Calculated properties

the gas-phase silylation Pt(acac)2 + SiH2Cl2 → Pt(SiHCl2)(acac) + Hacac, Hacac: acetylacetone (enol), acac: acetylacetonate; ωB97X-D3(BJ) (remark: an atom bridges the metal and another atom in the product); Pt-Si distance (new bond in the first product) 2.19 Å; Pt-Si Mayer bond order (new bond in the first product) 1.23; Hirshfeld charge on the Pt in the first product 0.20 e